Calculated properties

Within one-shot HSE06 on r2SCAN+rVV10 orbitals and geometries, an unsupported (001) nanosheet comprising 6 cationic layers of orthorhombic Pca21-Hf₀.₅Zr₀.₅O₂ (P ∥ c, alternating Hf/Zr planes, 1×2 cell, 1 OH⁻ (+ face) and 1 H⁺ (− face) adsorbed per 53 Å²) (remark: not checked against measurements; includes the effect of the field from its faces' net charge) is found to have a slab energy in excess of the bulk crystal and free H₂O at 0 K, divided by the total area of both surfaces of 1.397 J/m2 and an E_form from bulk monoclinic P21/c and free molecular H₂O at 0 K of 450.9 meV per cation.

Within LDA on r2SCAN+rVV10 geometries, a (111)-cut slab of r-phase (R3) HfO₂ with 5 cationic layers and vacuum on both sides (indexed on a 5.1 × 5.1 × 5.1 Å cell, 1×2 cell, with 1 × (O²⁻ added on the positive face and O²⁻ taken off on the negative face) per 88 Å² cell, faces named by its polarization as cut) (remark: not checked against measurements; the film left that phase as it relaxed, and what it became depends on the search) is found to have a surface excess energy per unit area relative to the parent crystal, averaged over both sides of 1.065 J/m2, an energy with respect to the bulk monoclinic (P21/c) phase of 475.7 meV per cation and a vacuum level of the positively polarized surface relative to the negatively polarized surface of 0.00 eV.